Computed values

Calculations on ZrZnIn [Amm2, #38] with DFT (r2SCAN) yield a C11 of 154 GPa, a C12 of 78.4 GPa, a C13 of 61.8 GPa, a C22 of 146 GPa, a C23 of 62.2 GPa and a C33 of 173 GPa. With DFT (r2SCAN), we obtain for Ca3NiIn3Ge2 [P-62m, #189] a C11 of 113 GPa, a C12 of 29.4 GPa, a C13 of 41.1 GPa, a C33 of 99.5 GPa and a C44 of 53.9 GPa.